Relaxed structures from a DFT study of an O vacancy near the interface of Al2O3 on In0.5Ga0.5As(110)

They can include metastable forms and reference structures, such as a clean host or a free molecule. Learned potentials proposed many of the starting structures, and made any amorphous part.

A periodic cell (Al60As54Ga30H4In24O89), relaxed in HSE06:
261
Lattice="11.849 0 0 0 12.4576 0 0.4713 -0.3127 30.4117" pbc="T T T"
As 1.688 4.111 0.115
As 7.54 8.21 0.084
As 1.624 8.216 0.17
As 1.653 12.435 0.293
As 7.847 4.123 0.407
Ga 3.117 6.179 0.449
Ga 9.147 6.367 0.382
Ga 9.103 1.9 0.626
Ga 9.003 10.036 0.743
Ga 2.804 2.086 0.846
Ga 2.752 10.288 0.782
As 7.785 12.267 0.836
H 8.596 12.305 2.117
In 0.276 4.126 2.335
In 0.305 8.196 2.436
In 6.166 8.177 2.365
In 6.159 4.162 2.481
As 4.489 6.17 2.53
As 10.483 6.176 2.469
As 4.47 10.213 2.543
In 0.21 12.362 2.486
As 10.531 2.031 2.604
As 4.505 2.108 2.603
As 10.51 10.239 2.65
In 5.868 12.376 2.681
As 1.746 4.112 4.549
As 7.677 8.235 4.532
Ga 9.045 2.009 4.621
As 7.706 4.1 4.592
Ga 3.182 6.153 4.625
Ga 9.084 6.179 4.561
As 1.785 8.208 4.6
Ga 3.132 10.287 4.645
Ga 9.035 10.311 4.646
As 1.785 12.384 4.597
As 7.634 12.394 4.65
Ga 3.114 2.046 4.676
In 0.159 4.096 6.64
In 6.106 8.23 6.646
In 0.174 -0.059 6.669
As 4.493 2.028 6.739
As 10.418 2.01 6.69
In 6.111 4.092 6.688
As 4.509 6.158 6.703
As 10.41 6.166 6.668
In 0.154 8.239 6.652
As 4.515 10.313 6.69
As 10.416 10.327 6.694
In 6.087 -0.05 6.762
Ga 3.106 6.173 8.747
As 7.69 8.246 8.742
As 1.736 8.251 8.74
Ga 3.117 10.322 8.737
As 1.749 -0.055 8.763
As 7.685 -0.048 8.825
Ga 3.104 2.035 8.806
Ga 9.062 2.021 8.782
As 1.726 4.102 8.754
As 7.689 4.091 8.781
Ga 9.057 6.171 8.767
Ga 9.05 10.332 8.763
As 4.49 6.169 10.795
In 6.087 8.238 10.821
In 12.005 8.26 10.838
As 4.513 10.326 10.772
As 10.396 10.334 10.831
In 6.066 -0.028 10.895
In 12.008 -0.049 10.853
As 4.465 2.032 10.892
As 10.407 2.029 10.87
In 6.082 4.094 10.86
In 12.012 4.095 10.868
As 10.414 6.173 10.862
Ga 3.184 10.332 12.843
Ga 8.942 10.361 12.842
As 1.773 -0.08 12.925
Ga 9.01 2.039 12.94
As 1.783 4.102 12.941
Ga 3.136 6.183 12.855
Ga 9.027 6.182 12.938
As 7.636 8.236 12.935
As 1.778 8.267 12.891
As 7.612 -0.003 13
Ga 3.133 2.011 13.007
As 7.631 4.118 12.978
In 11.871 -0.1 14.875
In 11.975 8.343 14.932
As 10.288 10.302 14.861
As 4.612 10.405 14.853
As 10.477 2.066 14.951
In 12.058 4.121 15.028
As 4.399 6.174 14.972
As 10.453 6.193 14.993
In 6.026 8.224 15.026
In 6.014 4.094 15.075
As 4.468 2.009 15.152
In 6.257 0.011 15.295
Ga 2.628 6.465 16.691
Ga 3.07 10.338 16.729
As 1.638 -0.08 16.919
Ga 8.936 10.287 16.931
Ga 2.809 2.048 17.029
As 7.902 3.883 16.951
Ga 9.018 6.064 17.004
As 1.42 8.518 17.134
Ga 9.546 1.843 17.247
As 7.574 8.097 17.173
As 1.488 4.27 17.327
As 7.824 0.011 17.434
H 4.038 10.479 17.982
H 7.112 4.002 18.236
O 3.579 6.632 18.343
O 10.316 9.978 18.312
O 10.771 2.804 18.454
O 3.383 1.453 18.918
O 9.947 5.54 18.871
O 10.453 0.461 19.072
Al 11.295 4.415 19.089
O 4.963 4.059 19.161
Al 10.961 11.329 19.236
Al 2.082 0.138 19.295
Al 3.772 5.278 19.419
Al 3.836 7.84 19.592
Al 7.018 8.436 19.63
O 5.14 9.014 19.586
Al 9.713 9.095 19.744
O 8.024 9.865 19.704
O 0.775 11.174 19.739
O 8.736 7.652 19.893
Al 11.142 1.805 19.962
Al 3.999 2.681 20.015
O 6.245 11.562 20.078
O 1.086 1.359 20.281
O 2.756 4.083 20.25
Al 8.979 6.019 20.275
Al 4.834 10.605 20.326
O 3.176 11.264 20.251
O 5.915 2.297 20.441
Al 6.214 4.013 20.423
O 0.696 5.708 20.445
O 2.271 8.357 20.365
O 4.493 6.495 20.542
Al 1.86 10.098 20.543
O 7.325 5.376 20.557
O 10.911 3.6 20.741
O 11.26 8.53 20.69
Al 6.29 0.669 20.775
O 10.044 10.721 20.788
Al 8.07 11.188 20.785
Al 0.763 7.391 20.935
O 8.019 0.514 21.127
O 6.667 7.941 21.406
Al 1.637 4.616 21.51
Al 5.907 6.318 21.625
O 10.651 1.191 21.702
O 3.517 2.151 21.7
Al 1.825 1.792 21.808
O 5.415 4.501 21.937
O 9.805 5.921 21.9
Al 11.152 9.929 21.995
O 5.203 0.41 22.083
O 4.951 10.179 22.104
Al 8.995 1.399 22.237
O 1.161 9.951 22.163
Al 10.204 4.188 22.264
O 7.729 10.476 22.416
O 1.101 3.205 22.535
O 8.732 3.129 22.622
Al 6.424 9.251 22.56
O 2.589 5.435 22.745
O 0.539 7.074 22.747
O 1.394 0.502 22.973
Al 4.794 1.97 23.012
Al 10.603 7.129 23.048
Al 11.448 0.415 23.068
O 5.163 6.585 23.194
O 10.401 8.863 23.213
Al 4.726 11.598 23.234
O 11.016 11.233 23.309
Al 4.285 5.025 23.351
O 8.921 0.427 23.715
Al 1.936 9.661 23.726
O 11.107 4.391 23.76
O 2.854 8.177 23.848
O 6.422 1.96 23.896
Al 1.93 6.612 23.95
Al 7.921 11.39 23.969
Al 7.577 3.285 24.118
O 4.254 3.418 24.068
O 3.185 10.885 24.136
O 4.069 0.726 24.171
O 6.099 8.724 24.192
O 6.218 11.676 24.187
Al 0.443 3.001 24.326
O 11.163 1.557 24.376
Al 4.489 7.645 24.416
Al 2.325 0.579 24.495
Al 10.69 10.036 24.612
O 6.935 4.749 24.659
O 10.093 6.695 24.674
O 3.555 6.028 24.925
O 0.671 9.698 24.926
O 2.042 2.248 24.965
O 8.842 10.281 24.968
Al 9.491 1.267 25.22
Al 5.952 0.651 25.276
Al 11.208 5.333 25.324
O 8.803 2.898 25.356
O 0.875 6.398 25.433
Al 3.662 2.806 25.604
O 7.677 0.44 25.944
O 12.071 3.841 25.893
Al 6.518 8.496 25.908
O 2.043 -0.192 26.042
Al 3.303 11.031 25.969
O 7.499 7.008 26.095
O 4.787 8.168 26.137
Al 9.246 7.024 26.206
O 4.985 1.807 26.345
Al 6.827 5.3 26.286
O 4.908 11.471 26.308
O 10.742 10.291 26.392
Al 3.743 5.619 26.655
O 2.951 3.999 26.764
O 2.497 9.719 26.829
Al 0.637 9.964 26.771
Al 8.943 10.103 26.787
O 10.057 1.348 26.868
O 10.195 5.688 26.853
O 7.104 9.812 26.92
Al 8.956 3.037 27.149
O 5.34 5.424 27.054
Al 1.135 6.809 27.186
Al 1.285 3.687 27.312
O 9.41 8.375 27.325
O 2.86 6.967 27.448
O 7.704 4.295 27.48
Al 3.703 8.568 27.525
O 12.122 8.287 27.61
Al 7.896 0.33 27.704
Al 5.729 10.733 27.69
Al 1.754 0.326 27.824
O 0.932 1.97 27.818
O 0.479 11.48 27.933
O 0.686 5.281 28.013
O 9.045 11.459 27.981
Al 4.95 1.209 28.086
O 3.386 0.55 28.249
Al 11.071 1.836 28.198
O 8.014 1.973 28.25
O 6.264 -0.13 28.296
O 10.39 3.468 28.25
Al 10.787 5.192 28.486
O 4.711 9.584 28.482
Al 10.639 8.347 28.622
Al 10.707 11.513 28.755
Al 6.944 3.301 28.856
O 5.422 2.559 29.039
O 10.691 0.719 29.483
O 10.62 9.877 29.493
H 4.656 5.91 29.705

A periodic cell (Al60As54Ga30H4In24O89), relaxed in HSE06:
261
Lattice="11.849 0 0 0 12.4576 0 0.4713 -0.3127 30.4117" pbc="T T T"
As 7.546 8.046 0.073
As 1.681 3.893 0.193
Ga 9.159 6.179 0.332
As 1.589 12.213 0.304
As 1.764 7.883 0.369
As 7.82 3.983 0.463
Ga 3.26 5.79 0.548
Ga 9.092 1.815 0.628
Ga 8.98 9.929 0.639
Ga 2.785 10.148 0.773
As 7.786 12.157 0.83
Ga 2.76 1.841 0.893
H 8.597 12.163 2.11
In 6.21 7.994 2.338
In 0.257 3.956 2.403
In 6.154 3.926 2.519
As 10.404 5.957 2.489
In 0.176 7.978 2.512
In 0.184 12.171 2.527
As 4.474 1.895 2.63
As 10.515 1.855 2.621
As 4.545 5.974 2.622
As 4.457 10 2.558
As 10.46 10.072 2.599
In 5.862 12.179 2.669
Ga 9.033 1.821 4.646
As 1.731 3.937 4.597
As 7.689 3.903 4.633
Ga 9.05 5.996 4.593
As 1.762 8.035 4.598
As 7.649 8.056 4.554
Ga 9.013 10.124 4.635
As 1.756 12.211 4.631
Ga 3.093 1.866 4.706
Ga 3.161 5.974 4.666
Ga 3.103 10.119 4.667
As 7.612 12.205 4.653
As 10.395 1.837 6.722
In 0.128 3.93 6.676
In 6.087 3.921 6.718
As 4.49 5.995 6.733
As 10.383 6.003 6.69
In 0.131 8.074 6.659
In 6.083 8.071 6.671
As 4.484 10.148 6.719
As 10.39 10.159 6.69
In 0.148 12.226 6.706
As 4.469 1.858 6.762
In 6.067 12.238 6.77
As 1.714 8.098 8.743
Ga 3.069 1.882 8.822
Ga 9.037 1.865 8.819
As 1.695 3.95 8.782
As 7.668 3.938 8.806
Ga 3.081 6.019 8.771
Ga 9.03 6.023 8.787
As 7.663 8.099 8.765
Ga 3.09 10.17 8.784
Ga 9.027 10.18 8.769
As 1.72 12.248 8.797
As 7.657 12.255 8.839
As 4.477 6.033 10.805
In 11.975 8.125 10.832
As 4.478 10.188 10.836
As 10.368 10.201 10.84
As 4.431 1.894 10.896
As 10.373 1.882 10.919
In 6.05 3.945 10.876
In 11.976 3.955 10.896
As 10.381 6.036 10.876
In 6.063 8.11 10.85
In 6.032 12.293 10.906
In 11.986 12.269 10.894
Ga 8.956 6.035 12.926
Ga 3.126 6.062 12.861
As 1.754 8.139 12.877
Ga 3.159 10.206 12.934
Ga 8.908 10.259 12.851
Ga 3.112 1.907 13.014
Ga 8.979 1.897 13.006
As 1.758 3.993 12.953
As 7.588 3.97 12.994
As 7.611 8.126 12.958
As 1.767 12.264 12.958
As 7.549 12.322 13.028
In 11.824 8.161 14.795
As 10.282 10.231 14.846
In 11.903 12.261 14.935
As 10.481 1.95 15.01
In 12.035 4.026 15.044
As 10.345 6.031 14.965
As 4.397 6.092 14.971
As 4.524 10.254 15.025
As 4.47 1.934 15.14
In 6.023 4.017 15.127
In 6.039 8.132 15.079
In 6.198 -0.093 15.338
Ga 2.587 6.358 16.649
Ga 2.78 9.974 16.747
Ga 8.957 10.299 16.926
Ga 2.848 2.009 17.019
As 7.924 3.835 16.997
As 1.721 12.265 16.97
Ga 8.997 6.046 17.055
As 1.099 8.224 17.058
As 7.602 8.109 17.217
Ga 9.605 1.788 17.342
As 1.498 4.193 17.308
As 7.809 -0.02 17.428
O 3.573 6.733 18.247
H 3.504 9.549 18.2
H 7.125 3.905 18.282
O 10.345 10.106 18.326
O 10.79 2.928 18.476
O 3.426 1.549 18.926
O 9.95 5.631 18.87
O 10.495 0.596 19.01
O 5.007 4.203 19.123
Al 11.327 4.541 19.123
Al 10.998 11.455 19.246
Al 2.128 0.236 19.321
Al 3.854 5.465 19.401
Al 3.86 8.089 19.359
O 5.274 9.178 19.567
Al 7.068 8.572 19.671
Al 9.748 9.23 19.76
O 8.078 9.998 19.785
O 0.806 11.312 19.789
O 8.787 7.779 19.891
Al 11.177 1.938 19.961
Al 4.038 2.838 19.976
O 6.31 11.697 20.119
O 2.799 4.251 20.179
O 3.245 11.342 20.202
O 1.125 1.496 20.264
O 0.661 5.792 20.317
Al 9.009 6.148 20.283
O 2.264 8.466 20.27
O 5.962 2.438 20.428
Al 6.254 4.159 20.389
O 4.571 6.746 20.415
Al 4.918 10.716 20.358
O 7.356 5.521 20.542
Al 1.906 10.195 20.53
O 11.281 8.693 20.664
Al 6.332 0.811 20.788
O 10.919 3.702 20.765
Al 0.756 7.503 20.8
O 10.097 10.886 20.821
Al 8.128 11.312 20.885
O 8.058 0.652 21.166
Al 1.664 4.773 21.426
O 6.743 8.099 21.452
Al 5.912 6.499 21.572
O 10.701 1.269 21.677
O 3.564 2.338 21.678
Al 1.878 1.969 21.775
O 5.397 4.674 21.856
O 9.836 6.042 21.901
Al 11.2 10.051 22.011
O 5.189 0.547 22.052
O 5 10.286 22.104
O 1.204 10.089 22.157
Al 9.062 1.512 22.257
Al 10.219 4.317 22.279
O 1.152 3.384 22.491
O 7.803 10.662 22.541
O 2.642 5.599 22.62
O 0.561 7.184 22.582
Al 6.506 9.42 22.609
O 8.777 3.227 22.655
O 1.492 0.649 22.924
Al 11.556 0.52 23.016
Al 4.827 2.109 23.002
Al 10.673 7.218 23.079
O 5.191 6.706 23.162
Al 4.722 11.713 23.178
Al 4.29 5.162 23.279
O 10.503 8.972 23.265
O 11.094 11.362 23.357
Al 1.956 9.795 23.718
O 9.019 0.616 23.784
O 11.11 4.503 23.77
Al 1.916 6.733 23.838
O 2.854 8.311 23.783
O 6.438 2.042 23.899
Al 7.633 3.318 24.144
O 4.311 3.574 24.052
O 3.226 10.991 24.107
O 4.096 0.852 24.163
O 6.109 8.827 24.199
Al 7.914 11.662 24.172
O 6.164 11.752 24.158
O 11.344 1.72 24.301
Al 0.523 3.235 24.297
Al 4.468 7.758 24.355
Al 2.354 0.802 24.474
O 7.026 4.782 24.705
O 10.031 6.791 24.672
Al 10.753 10.136 24.657
O 2.101 2.462 24.93
O 3.537 6.167 24.858
O 0.722 9.918 24.98
O 8.987 10.516 25.044
O 0.848 6.46 25.15
Al 9.802 1.464 25.168
Al 5.82 0.699 25.276
Al 11.274 5.505 25.343
O 8.886 2.952 25.401
Al 3.702 3.034 25.616
O 7.531 0.347 25.878
O 12.055 3.961 25.927
Al 6.474 8.54 25.895
Al 3.324 11.187 25.902
O 2.084 -0.018 25.994
O 7.42 7.054 26.098
O 4.75 8.24 26.1
Al 9.169 7.026 26.19
Al 6.737 5.37 26.288
O 4.899 11.647 26.325
O 4.932 1.929 26.359
Al 3.62 5.807 26.594
O 10.806 10.065 26.623
O 10.212 1.14 26.796
O 2.905 4.162 26.774
O 2.598 9.877 26.822
Al 0.805 10.041 26.805
Al 8.822 10.169 26.78
O 10.183 5.765 26.881
O 7.035 9.898 26.864
O 5.214 5.468 26.951
Al 8.881 3.272 27.136
Al 1.263 3.837 27.329
O 9.245 8.405 27.293
O 7.617 4.434 27.547
Al 3.758 8.682 27.498
Al 7.869 0.4 27.6
O 2.926 7.101 27.626
Al 1.758 0.47 27.748
Al 5.715 10.857 27.689
O 0.931 2.09 27.806
O 0.489 8.396 27.824
O 9.001 11.518 27.933
O 0.501 11.603 27.864
Al 4.915 1.29 28.087
Al 11.054 1.888 28.117
O 8.02 2.055 28.097
O 10.359 3.5 28.145
Al 10.705 8.882 28.107
O 0.702 5.365 28.219
O 6.263 -0.028 28.309
O 3.354 0.626 28.316
Al 10.75 5.222 28.513
Al 1.407 7.013 28.523
O 4.743 9.677 28.49
Al 10.686 11.649 28.672
Al 6.94 3.317 28.89
O 5.414 2.609 29.055
O 10.672 0.809 29.448
O 10.581 10.015 29.42
H 4.74 5.613 29.765

A periodic cell (Al60As54Ga30H4In24O89, charge -1, net moment 1 μB), relaxed in HSE06:
261
Lattice="11.849 0 0 0 12.4576 0 0.4713 -0.3127 30.4117" pbc="T T T"
As 7.593 8.02 0.079
As 1.669 3.868 0.21
Ga 9.159 6.099 0.338
As 1.748 7.871 0.335
As 1.592 12.179 0.316
As 7.789 3.921 0.486
Ga 3.233 5.778 0.546
Ga 9.086 1.775 0.605
Ga 8.978 9.942 0.663
Ga 2.787 10.112 0.766
As 7.767 12.136 0.844
Ga 2.744 1.812 0.902
H 8.568 12.158 2.13
In 6.216 7.953 2.322
In 0.247 3.921 2.414
In 6.133 3.876 2.519
As 10.408 5.928 2.505
In 0.177 7.955 2.48
In 0.188 12.144 2.532
As 10.506 1.821 2.615
As 4.538 5.942 2.619
As 4.462 9.961 2.557
As 10.463 10.05 2.622
As 4.453 1.856 2.651
In 5.85 12.148 2.675
Ga 9.031 1.799 4.637
As 1.731 3.909 4.607
As 7.685 3.881 4.632
Ga 9.054 5.972 4.596
As 1.756 8.007 4.586
As 7.65 8.031 4.551
Ga 9.014 10.101 4.64
As 1.757 12.179 4.643
Ga 3.085 1.834 4.721
Ga 3.161 5.949 4.661
Ga 3.106 10.085 4.659
As 7.609 12.181 4.66
In 0.134 8.051 6.649
As 10.395 1.815 6.721
In 0.129 3.909 6.679
In 6.092 3.9 6.716
As 4.492 5.972 6.734
As 10.384 5.981 6.7
In 6.087 8.048 6.664
As 4.486 10.124 6.718
As 10.39 10.134 6.699
In 0.146 12.202 6.708
As 4.473 1.837 6.773
In 6.069 12.216 6.772
As 1.717 8.08 8.739
Ga 9.043 1.848 8.817
Ga 3.075 1.865 8.826
As 1.699 3.932 8.787
As 7.672 3.921 8.809
Ga 3.087 6.002 8.77
Ga 9.036 6.006 8.792
As 7.666 8.081 8.766
Ga 3.095 10.152 8.779
Ga 9.031 10.161 8.771
As 1.724 12.231 8.8
As 7.662 12.238 8.841
As 4.483 6.02 10.806
In 6.069 8.097 10.849
In 11.982 8.111 10.827
As 4.484 10.176 10.833
As 10.375 10.188 10.841
As 4.437 1.881 10.903
As 10.38 1.869 10.921
In 6.058 3.932 10.878
In 11.983 3.943 10.899
As 10.387 6.024 10.882
In 6.039 12.281 10.905
In 11.993 12.257 10.895
Ga 8.965 6.028 12.932
Ga 3.135 6.054 12.863
As 1.762 8.131 12.873
Ga 3.167 10.199 12.929
Ga 8.918 10.251 12.851
Ga 3.12 1.901 13.02
Ga 8.99 1.89 13.01
As 1.765 3.986 12.957
As 7.597 3.963 12.995
As 7.619 8.118 12.957
As 1.774 12.257 12.959
As 7.558 12.315 13.025
In 11.832 8.156 14.791
As 10.291 10.228 14.844
In 11.914 12.258 14.94
As 10.49 1.947 15.016
In 12.043 4.025 15.05
As 10.35 6.028 14.973
As 4.41 6.088 14.971
As 4.535 10.252 15.016
As 4.48 1.935 15.143
In 6.038 4.014 15.132
In 6.05 8.129 15.08
In 6.205 -0.094 15.332
Ga 2.601 6.362 16.65
Ga 2.795 9.984 16.742
Ga 8.959 10.297 16.921
Ga 2.859 2.023 17.024
As 7.936 3.832 17.003
As 1.115 8.232 17.047
As 1.739 12.276 16.964
Ga 9.002 6.046 17.068
As 7.605 8.109 17.218
As 1.508 4.201 17.308
As 7.816 -0.022 17.416
Ga 9.624 1.783 17.357
O 3.587 6.742 18.244
H 3.522 9.564 18.184
H 7.124 3.902 18.279
O 10.35 10.118 18.31
O 10.801 2.948 18.479
O 3.425 1.567 18.926
O 9.954 5.65 18.872
O 10.5 0.614 18.993
O 5.02 4.216 19.129
Al 11.329 4.56 19.143
Al 10.997 11.468 19.236
Al 2.126 0.249 19.322
Al 3.869 5.478 19.406
Al 3.87 8.099 19.36
O 5.277 9.195 19.562
Al 7.071 8.589 19.677
Al 9.753 9.247 19.753
O 8.08 10.017 19.76
O 0.808 11.326 19.773
O 8.789 7.796 19.888
Al 11.17 1.955 19.97
Al 4.043 2.852 19.984
O 6.303 11.716 20.105
O 2.807 4.269 20.177
O 3.244 11.353 20.189
O 1.12 1.509 20.263
O 0.666 5.798 20.316
Al 9.013 6.167 20.291
O 2.271 8.475 20.253
O 5.957 2.449 20.436
Al 6.261 4.17 20.407
O 4.581 6.762 20.415
Al 4.917 10.731 20.363
O 7.363 5.533 20.54
Al 1.906 10.204 20.518
O 11.298 8.707 20.634
Al 6.322 0.82 20.801
O 10.9 3.718 20.767
Al 0.763 7.514 20.801
O 10.1 10.896 20.798
Al 8.119 11.328 20.87
O 8.053 0.669 21.155
Al 1.679 4.79 21.436
O 6.745 8.115 21.449
Al 5.917 6.515 21.58
O 10.681 1.288 21.671
O 3.559 2.351 21.676
Al 1.872 1.983 21.777
O 5.406 4.692 21.866
O 9.84 6.059 21.901
O 5.165 0.546 22.045
Al 11.207 10.064 21.996
O 1.212 10.09 22.139
O 4.991 10.289 22.103
Al 9.041 1.526 22.268
Al 10.203 4.33 22.286
O 1.148 3.401 22.483
O 7.782 10.687 22.511
O 2.662 5.61 22.626
O 0.574 7.197 22.578
Al 6.506 9.434 22.616
O 8.755 3.246 22.656
O 1.478 0.663 22.916
Al 11.541 0.538 23.009
Al 4.818 2.111 23.008
Al 10.683 7.243 23.08
O 5.204 6.725 23.165
O 10.483 8.99 23.219
Al 4.7 11.715 23.182
Al 4.309 5.179 23.309
O 11.087 11.377 23.319
Al 1.954 9.78 23.711
O 9.007 0.616 23.786
O 11.1 4.503 23.768
Al 1.937 6.742 23.846
O 2.882 8.312 23.772
O 6.43 2.053 23.882
O 4.303 3.577 24.053
O 3.204 11.005 24.102
O 6.146 11.759 24.149
O 4.084 0.858 24.159
Al 7.602 3.346 24.156
O 6.127 8.836 24.207
Al 7.895 11.655 24.18
O 11.325 1.73 24.295
Al 0.514 3.24 24.298
Al 4.494 7.775 24.373
Al 2.342 0.797 24.469
Al 10.725 10.173 24.63
O 6.977 4.805 24.723
O 10.062 6.813 24.67
O 2.092 2.464 24.916
O 3.567 6.175 24.871
O 0.711 9.848 24.932
O 8.891 10.438 24.987
O 0.87 6.428 25.144
Al 9.778 1.488 25.164
Al 5.801 0.683 25.289
Al 11.273 5.506 25.342
O 8.86 2.975 25.393
Al 3.689 3.03 25.613
O 7.517 0.353 25.876
O 12.05 3.957 25.922
Al 6.516 8.573 25.913
Al 3.289 11.179 25.912
O 2.069 -0.004 25.992
O 7.477 7.089 26.132
O 4.772 8.276 26.109
Al 9.236 7.089 26.208
Al 6.764 5.407 26.321
O 4.881 11.63 26.317
O 4.913 1.921 26.358
O 10.782 10.354 26.438
Al 3.63 5.82 26.617
O 10.167 1.236 26.807
O 2.912 4.167 26.773
O 2.541 9.881 26.809
Al 0.684 10.022 26.79
Al 8.952 10.176 26.779
O 10.174 5.749 26.861
O 7.088 9.902 26.908
O 5.235 5.537 26.988
Al 8.903 3.248 27.149
Al 1.257 3.845 27.324
O 9.423 8.467 27.283
Al 3.723 8.709 27.477
Al 7.863 0.39 27.603
O 7.623 4.418 27.555
O 2.888 7.125 27.608
Al 1.741 0.469 27.744
Al 5.729 10.841 27.678
O 0.925 2.099 27.812
O 12.273 8.482 27.789
O 0.507 11.614 27.905
O 9.002 11.536 27.955
Al 4.899 1.281 28.091
Al 11.05 1.901 28.147
O 8.006 2.046 28.109
O 10.364 3.523 28.178
O 0.71 5.364 28.207
O 6.246 -0.03 28.301
O 3.333 0.628 28.327
Al 10.752 5.278 28.52
Al 1.323 7.066 28.458
O 4.716 9.691 28.484
Al 10.661 8.45 28.591
Al 10.693 11.598 28.656
Al 6.931 3.305 28.883
O 5.396 2.61 29.047
O 10.663 0.787 29.453
O 10.57 9.999 29.465
H 4.723 5.587 29.773
